When B3 BeTe is calculated with r2SCAN meta-GGA, the lattice contribution to the thermal conductivity along a at room temperature (Boltzmann transport, r2SCAN functional) is 77.25 W/mK, the lattice contribution to the thermal conductivity along b at room temperature (Boltzmann transport, r2SCAN meta-GGA) is 77.25 W/mK, the c-axis phonon thermal conductivity κph at room temperature (Boltzmann transport equation, r²SCAN meta-GGA) is 77.25 W/mK, the phonon mean free path at 50% cumulative lattice thermal conductivity at room temperature (BTE, r2SCAN) is 161.9 nm, the average LTC at room temperature excluding isotope scattering, from r2SCAN Boltzmann transport calculations is 152.78 W/mK and the Γ_4ph/Γ_total of heat-carrying phonons at room temperature (r2SCAN, BTE) is 10.1 %.